Computed values

According to transition-state theory on r2SCAN+rVV10, the reaction O-Fe(C5H5)* + O3 → O-Fe(C5H5O3)* (oxidant's insertion; following O-H* + FeCp2 → O-Fe(C5H5)* + CpH; the grafted Fe is bonded to one O and one OH of the surface) on silanol-terminated SiO2(101) in the α-cristobalite structure, α_OH = 4.9 OH/nm² (single silanols only) (1.63 nm² cell) (remark: not checked against measurements; a barrierless path may exist; one determinant describes ozone poorly) has a lg(k/s⁻¹), intermediate → TS, at 100 °C of 8.1, a lg(k/s⁻¹), intermediate → TS, at 200 °C of 8.9, a lg(k/s⁻¹), intermediate → TS, at 300 °C of 9.5 and a lg(k/s⁻¹), intermediate → TS, at 400 °C of 9.8.